Simulation summary

We ran PBE0-D3(BJ)/SMD//B3LYP-D4 with 12 explicit outer waters on the aqueous equilibrium [ZrCl4(H2O)2] + Cl⁻ ⇌ [ZrCl5(H2O)]⁻ + H2O (remark: the same calculation in ωB97M-V/SMD missed its lab check; the method's mean absolute error on like measurements is 2.2 log units) and found that its log K for binding at 25 °C is -0.8.
We ran harmonic transition-state theory on RPBE//rev-vdW-DF2 on the formation of MoNF* and HF* from Mo(HF)NF* on the Mo/N-terminated (001) facet of β-phase Mo$_2$N (remark: a lower minimum than the products' lies just after the saddle; no saddle, as the path falls straight to the products) and found that its log10 of the reverse rate constant in s⁻¹ at 300 °C, per site at unit coverages is 9.2.
We ran ωB97M-V/SMD//B3LYP-D4 on the aqueous cleavage of the Al-O bond of [Al(H2O)5-OH2]³⁺ by water (water exchange in pure water, 3 additional explicit water molecules) (remark: this method missed its lab check; the change with temperature is unreliable; continuum solvation is poor at so high a charge; ωB97M-V's barriers on metals are below measured ones) and found that its ΔG‡(80 °C, largest rise from reactants or any earlier minimum) is 58.6 kJ/mol, its common logarithm of the transition-state theory (TST) rate per bond per second in pure water at 80 °C is 4.2, its ΔG‡(160 °C, largest rise from reactants or any earlier minimum) is 58.5 kJ/mol and its common logarithm of the transition-state theory (TST) rate per bond per second in pure water at 160 °C is 5.9.
When gaseous Rh(CO)(N2)⁺ (cation of: carbonyl(dinitrogen)rhodium) is calculated with ωB97M-V//ωB97X-D3(BJ), the spin multiplicity of the ground state is 3.
We ran LAK on r²SCAN geometries on an O atom (bonded to 3 In; 2.98 Å from the defect) at interstitial H (charge -1; as H on metal; nearest metals Ga at 1.8 Å, In at 1.8 Å, In at 2.9 Å, Ga at 3.0 Å and Ga at 3.3 Å) in amorphous In-Ga-O with In:Ga = 2:1 (remark: such values missed their lab check; a learned potential made the glass; usually not the lowest form at this charge; the sign means little, as η is near 1) and found that its ¹⁷O C_Q is -2.46 MHz.
We ran ωB97M-V without VV10//ωB97X-D3(BJ) on gaseous Cu(hfac) (name: (hexafluoroacetylacetonato)copper) (remark: not checked against measurements) and found that its average static electronic dipole polarizability is 14.0 Å3.
When the gas-phase dissociative electron attachment e⁻ + BiOF → BiO + F⁻ is calculated with PBE0-D3(BJ)//ωB97X-D3(BJ) (remark: not checked against measurements), the thermochemical onset at 0 K is 0.61 eV.
When CH$_3$CH(CH)CH$_3$* → CH$_3$CH(C)CH$_3$* + H* on Al/Ni-terminated NiAl(110) is calculated with harmonic transition-state theory on RPBE//rev-vdW-DF2, the log10 of the forward rate constant in s⁻¹ at 200 °C is 9.8, the log10 of the forward rate constant in s⁻¹ at 300 °C is 10.4, the log10 of the forward rate constant in s⁻¹ at 400 °C is 10.9 and the log10 of the reverse rate constant in s⁻¹ at 300 °C, per site at unit coverages is 7.6.
When the surface reaction SiCl$_3$OC(CH$_3$)(CHC(CH$_3$)(O))(ads) → SiCl$_2$OC(CH$_3$)(CHC(CH$_3$)(O))(ads) + Cl(ads) on CsCl-type RuSi(110) with Ru/Si termination is calculated with harmonic transition-state theory on rev-vdW-DF2 (remark: this method missed its lab check on barriers; a lower, chelated state may have been missed), the log10 of the forward rate constant in s⁻¹ at 200 °C is 5.4, the log10 of the forward rate constant in s⁻¹ at 300 °C is 6.6 and the log10 of the forward rate constant in s⁻¹ at 400 °C is 7.4.
We ran rev-vdW-DF2 on Co(CH$_2$CHCH$_2$)(CO)$_3$ on the Co/Si-terminated CoSi(100) surface at an initial Si adatom coverage of 14.1 nm⁻² (periodic surface cell of 1.56 square nanometres) (remark: this method missed its lab check on clean surfaces; an adsorbed state may be short-lived; it binds differently on the clean surface) and found that its adsorption energy relative to that on the clean surface (positive = destabilized) is 1.42 eV.
When SiH$_3$ adsorbed on a (111) iridium surface already carrying 3.1 acetylacetonate groups per square nanometer (1.61 nm² cell, acac: acetylacetonate) is calculated with optB88-vdW//rev-vdW-DF2 (remark: the same calculation in rev-vdW-DF2 missed its lab check on clean surfaces; a bond is so stretched that an adsorbate may be little more than its pieces; the layer rearranges into a higher form than its reference, and a lower one may exist; the layer has a lower arrangement that the search missed; the search may have missed a lower arrangement of the layer), the ΔE$_f$ [SiH$_4$(g)/H$_2$(g) reference] is -1.30 eV.
When dissociative electron capture by gaseous WOCl to give WO + Cl⁻ is calculated with r²SCAN-D4//ωB97X-D3(BJ) (remark: not checked against measurements; a ground state's spin is unsure), the thermochemical onset at 0 K is 1.40 eV.
When the gas-phase protolysis IrCp(CO)2 + HI → IrI(CO)2 + CpH is calculated with r²SCAN-D4//ωB97X-D3(BJ) (remark: the same calculation in ωB97M-V missed its lab check on activation energies), the activation enthalpy ΔH‡ at 298 K for the singlet pathway from isolated reactants is 86.6 kJ/mol.
When (benzene)(1,3-cyclohexadiene)ruthenium adsorbed on amorphous SiO2 with 4.1 Si-CH3 per nm² (0.69 intact molecules per nm²) is calculated with ωB97M-V//r²SCAN+rVV10 (remark: not checked against measurements; one small patch, and a learned potential made the glass), the adsorption energy, negative when adsorption is favourable is -0.71 eV.
When a magnesium–oxygen divacancy ($\mathrm{Va_{Mg}}$–$\mathrm{Va_{O}}$) in MgO (lowest-energy configuration for each charge state) is calculated with DD-r²SCAN (remark: the supercell may bias an open shell's anisotropy; not checked against measurements), the minimum dE_f/dε over defect orientations for biaxial tensile strain in the (001) plane, q = -1, E$_F$ at the VBM is -86 meV/%, the max. slope of formation energy vs. (001) biaxial tensile strain across orientational variants of the defect, q = -1, E$_F$ = VBM is -34 meV/%, the rate of change of the formation energy with uniaxial-stress tensile strain along [110], q = -1, Fermi energy at the valence band edge, lowest value over orientations is -40 meV/% and the max ∂E$_{form}$/∂ε for [110] uniaxial stress, tension positive, maximum taken over orientations, charge state q = -1, ε$_F$ = VBM is -16 meV/%.
When the gas-phase dissociative ionization e⁻ + CF3CF=CHF → CHF=CF⁺ + CF3 + 2 e⁻ (parent molecule: (Z)-1,2,3,3,3-pentafluoropropene) is calculated with CCSD(T)//ωB97X-D3(BJ) (remark: a ground state's spin is unsure), the thermochemical onset at 0 K is 14.54 eV.
We ran r²SCAN on an In atom (neighbours O at 2.10, 2.12, 2.18, 2.24, 2.26 and 2.44 Å; nearest metal Ga at 3.06 Å; 4.8 Å from the defect) at an O vacancy holding one H (charge 0; as H on metal; the missing O was bonded to 1 In and 2 Ga; nearest metals In at 1.6 Å, Ga at 2.0 Å, Ga at 2.7 Å, Ga at 3.5 Å and In at 3.7 Å) in amorphous In-Ga oxide (In:Ga = 1:1) (remark: a learned potential made the glass; this form is never the stable one in HSE06) and found that its site-projected s spin magnetisation (PAW sphere) is 0.002 electrons, its on-site p spin magnetisation within the PAW radius is 0.001 electrons and its spin-up minus spin-down d occupation in the atom's PAW sphere is 0.001 electrons.
When Hg$_2$Sr [Imma] (structure optimized with r2SCAN, axes chosen so that c > b > a) is calculated with r²SCAN, the average carrier speed at the Fermi level is 6.60 ×10⁵ m/s.
We ran rev-vdW-DF2 on gaseous In(C4H10NO)(Me)2 (C4H10NO has SMILES CNCCC[O-]) (from the crystal with space group P21, 2 formula units per primitive cell, hypothetical packing copied from the Ga analogue) and found that its dipole moment is 4.51 D, its harmonic wavenumber of the lowest-frequency vibrational mode is 11 cm^-1, its mean In-O bond length is 2.077 Å, its mean In-C bond length is 2.173 Å and its mean In-N bond length is 2.403 Å.
When the gas-phase reaction CH3CH2SH + cyclo[OSiH2OSiH2OSiH2OSiH2] → CH3CH2SSiH2OSiH2OSiH2OSiH2OH (second reactant: a molecular model of a siloxane ring of four Si; surface modeled: silica) is calculated with ωB97X-D3(BJ), the molar activation entropy from infinitely separated reactants along the singlet reaction path at 1 bar and 298 K is -193.2 J/(mol K) and the vibrational zero-point component of Δ‡H on the singlet PES referenced to the separated reactants is 0.9 kJ/mol.
We ran r²SCAN on a Ga atom (bonded to 6 O; to 5 O without the defect; 2.60 Å from the defect) at interstitial H (charge -1; as a hydroxyl; nearest metals Zn at 2.2 Å, Ga at 2.2 Å, Ga at 2.6 Å, Zn at 2.8 Å and In at 3.1 Å) in amorphous InGaZnO4 (remark: not checked against measurements; a learned potential made the glass; metals trap two of the electrons, and in HSE06 such forms are almost never as stable as charge +1; includes a lasting rearrangement of the glass; without the cell's charged background, about 0.2 eV higher per unit of positive charge; with the core hole its sign may differ) and found that its initial-state gallium 1s core-electron binding energy minus its mean value in the film without defects is -0.05 eV and its defect-induced initial-state shift in the Ga 1s binding energy of the same atom is -0.53 eV.
When a shorted MIM structure with VN(001) plates and a (001)-oriented P4mm KNbO$_3$ insulator (17 cation planes thick, ending in NbO2, rock-salt VN strained to fit the film, abrupt single-domain model, at the interface that the polarization points away from) is calculated with r²SCAN+rVV10 (remark: not checked against measurements), the areal density of O(film)–V(electrode) contacts is 12.7 per nm², the minimum d(O–V) across the interface (film O, electrode V) is 2.16 Å, the average O(film)–V(electrode) contact distance is 2.16 Å, the areal density of Nb(film)–N(electrode) contacts is 6.3 per nm², the smallest interatomic separation between film-side Nb and electrode-side N is 2.24 Å and the average Nb(film)–N(electrode) contact distance is 2.24 Å.
We ran r²SCAN on HSE06 geometries on the F interstitial next to the F interstitial ($\mathrm{F_{i}}$–$\mathrm{F_{i}}$) in 4H-SiC (4H polytype, charge -1, spin 1/2, about Cs symmetry, nucleus: Si with 4 C at 1.85 to 1.89 Å, 4.36 Å from the atom with the most spin, mean of 2 alike) (remark: this charge is never the stable one; the isotropic part lacks core polarization) and found that its isotropic hyperfine interaction with the ²⁹Si nucleus is -19.6 MHz and its axial spin-dipolar term b of the ²⁹Si A-tensor (A∥ = a$_{iso}$ + 2b) is -2.29 MHz.
We ran transition-state theory with Eckart tunneling on PW6B95-D3(BJ)//ωB97X-D3(BJ) on the gas-phase silylation Ru(EtCp)(dmpd) + SiH4 → Ru(EtCp)(SiH3) + Hdmpd (Hdmpd: 2,4-dimethyl-1,3-pentadiene, dmpd: 2,4-dimethylpentadienyl) (remark: not checked against measurements; in ωB97M-V at 300 °C it's limited by the products' separation, so only an upper bound) and found that its log10 of the high-pressure-limit rate constant (cm³ molecule⁻¹ s⁻¹) at 100 °C is -34.4, its log10 of the high-pressure-limit rate constant (cm³ molecule⁻¹ s⁻¹) at 200 °C is -28.2, its log10 of the high-pressure-limit rate constant (cm³ molecule⁻¹ s⁻¹) at 300 °C is -24.1 and its log10 of the high-pressure-limit rate constant (cm³ molecule⁻¹ s⁻¹) at 400 °C is -21.2.